{"formula": "amorphous SiO₂ film surface with an areal OH density of 4.1/nm²", "case": "Mo(CO)6 adsorbed on a full inhibitor layer of benzotriazole (bound by benzotriazole + OH* → C6H4N3* + H2O; 2.1 per nm²), less one molecule per cell,, surface cell area 1.45 nm²", "xc": "ωB97M-V//r2SCAN+rVV10", "remark": "not checked against measurements; one patch of a glass that a learned potential made; the reference layer relaxed to a lower form; the slab has a lower form", "adsorption energy for molecular (undissociated) adsorption, negative if favorable [eV]": -0.63}
{"formula": "bare Mo(110)", "case": "Mo(CO)6 adsorbed on a full inhibitor layer of (dimethylamino)trimethylsilane (bound by SiMe3(NMe2) → SiC5H14N* + ½ H2; 2.0 per nm²), less one molecule per cell,, 1.54 nm² cell", "xc": "rev-vdW-DF2//r2SCAN+rVV10", "remark": "not checked against measurements; the adsorbed molecule has taken so much charge that it has all but reacted", "adsorption energy for molecular (undissociated) adsorption, negative if favorable [eV]": -5.24}